DFT results

Q: What does r2SCAN+rVV10 give for MgAgY in P-62m (remark: doubtful: it includes the strain energy of another functional's geometry)?
A: The formation energy per atom is -0.11 eV atom⁻¹.

Q: What does PBE give for ordered In0.125Ga0.5Al0.375Sb0.125As0.875 in Pm (remark: doubtful: it includes the strain energy of another functional's geometry)?
A: The formation energy per atom is -0.33 eV atom⁻¹.